Computed values

With HSE06 (relaxed in HSE06) + transition-state theory with r2SCAN prefactors, we obtain for V_O defect in amorphous In-Zn oxide, In/Zn = 1/1 (realization no. 2 of the 162-atom cell) (remark: a learned potential made the glass; not checked against measurements) a common logarithm of the defect's diffusion coefficient in cm² s⁻¹, charge state +2, 100 °C of -19.6, a common logarithm of the defect's diffusion coefficient in cm² s⁻¹, charge state +2, 200 °C of -15.9, a common logarithm of the defect's diffusion coefficient in cm² s⁻¹, charge state +2, 300 °C of -13.6 and a common logarithm of the defect's diffusion coefficient in cm² s⁻¹, charge state +2, 400 °C of -11.9.

With HSE06 + transition-state theory with r2SCAN prefactors, we obtain for a-Ga2O3 containing one V_O (realization no. 1 of the 180-atom cell) (remark: a learned potential made the glass; not checked against measurements; the highest saddle's energy is only estimated) a log10 of the defect diffusion coefficient in cm²/s at 100 °C, with the Fermi level at the CBM and trapping at charge 0 of -35.8, a log10 of the defect diffusion coefficient in cm²/s at 200 °C, with the Fermi level at the CBM and trapping at charge 0 of -28.3, a log10 of the defect diffusion coefficient in cm²/s at 300 °C, with the Fermi level at the CBM and trapping at charge 0 of -23.4 and a log10 of the defect diffusion coefficient in cm²/s at 400 °C, with the Fermi level at the CBM and trapping at charge 0 of -19.9.

With HISS + transition-state theory with r2SCAN prefactors, we obtain for interstitial H in amorphous In-Ga-Zn oxide (In:Ga:Zn = 2:1:1) (171-atom sample no. 5) (remark: a learned potential made the glass; the activation energy is too high, to judge by measurements) a common logarithm of the defect's diffusion coefficient in cm² s⁻¹, charge state +1, 100 °C of -23.6, a common logarithm of the defect's diffusion coefficient in cm² s⁻¹, charge state +1, 200 °C of -18.9, a common logarithm of the defect's diffusion coefficient in cm² s⁻¹, charge state +1, 300 °C of -15.9 and a common logarithm of the defect's diffusion coefficient in cm² s⁻¹, charge state +1, 400 °C of -13.7.

With DD-PBE0 + transition-state theory with r2SCAN prefactors, we obtain for interstitial H in amorphous In-Zn-O with an In/Zn atomic ratio of 5/1 (sample average) (remark: a learned potential made the glass; the activation energy is too high, to judge by measurements) a common logarithm of the defect's diffusion coefficient in cm² s⁻¹, charge state +1, 100 °C of -17.4, a common logarithm of the defect's diffusion coefficient in cm² s⁻¹, charge state +1, 200 °C of -14.0, a common logarithm of the defect's diffusion coefficient in cm² s⁻¹, charge state +1, 300 °C of -11.9 and a common logarithm of the defect's diffusion coefficient in cm² s⁻¹, charge state +1, 400 °C of -10.3.

With r2SCAN + transition-state theory, we obtain for oxygen vacancy in amorphous InGaZnO4 (cooling rate 3 K/ps) (realization no. 2 of the 168-atom cell) (remark: a learned potential made the glass; not checked against measurements; corrected for the glass's own relaxation) a log10 of the defect diffusion coefficient in cm²/s at 100 °C, with the Fermi level at the CBM and trapping at charge 0 of -18.0, a log10 of the defect diffusion coefficient in cm²/s at 200 °C, with the Fermi level at the CBM and trapping at charge 0 of -14.2, a log10 of the defect diffusion coefficient in cm²/s at 300 °C, with the Fermi level at the CBM and trapping at charge 0 of -11.8 and a log10 of the defect diffusion coefficient in cm²/s at 400 °C, with the Fermi level at the CBM and trapping at charge 0 of -10.0.

Calculations on hydrogen interstitial (H_i) in a-In-Ga-Zn-O with In:Ga:Zn = 1:3:6 (realization no. 3 of the 154-atom cell) with HISS + transition-state theory with r2SCAN prefactors (remark: a learned potential made the glass; the activation energy is too high, to judge by measurements) yield a common logarithm of the defect's diffusion coefficient in cm² s⁻¹, charge state +1, 100 °C of -19.7, a common logarithm of the defect's diffusion coefficient in cm² s⁻¹, charge state +1, 200 °C of -15.8, a common logarithm of the defect's diffusion coefficient in cm² s⁻¹, charge state +1, 300 °C of -13.4 and a common logarithm of the defect's diffusion coefficient in cm² s⁻¹, charge state +1, 400 °C of -11.6.

With HSE06 (relaxed in HSE06) + transition-state theory with r2SCAN prefactors, we obtain for oxygen vacancy (V_O) in amorphous indium gallium zinc oxide with In:Ga:Zn = 4:2:3 (realization no. 6 of the 168-atom cell) (remark: a learned potential made the glass; not checked against measurements; corrected for the glass's own relaxation) a log10 of the defect diffusion coefficient in cm²/s at 100 °C, with the Fermi level at the CBM and trapping at charge 0 of -17.4, a log10 of the defect diffusion coefficient in cm²/s at 200 °C, with the Fermi level at the CBM and trapping at charge 0 of -13.8, a log10 of the defect diffusion coefficient in cm²/s at 300 °C, with the Fermi level at the CBM and trapping at charge 0 of -11.6 and a log10 of the defect diffusion coefficient in cm²/s at 400 °C, with the Fermi level at the CBM and trapping at charge 0 of -10.1.

Calculations on a-In2O3 containing one V_O (realization no. 5 of the 180-atom cell) with r2SCAN + transition-state theory (remark: a learned potential made the glass; not checked against measurements) yield a common logarithm of the defect's diffusion coefficient in cm² s⁻¹, charge state +2, 100 °C of -16.5, a common logarithm of the defect's diffusion coefficient in cm² s⁻¹, charge state +2, 200 °C of -13.3, a common logarithm of the defect's diffusion coefficient in cm² s⁻¹, charge state +2, 300 °C of -11.2 and a common logarithm of the defect's diffusion coefficient in cm² s⁻¹, charge state +2, 400 °C of -9.7.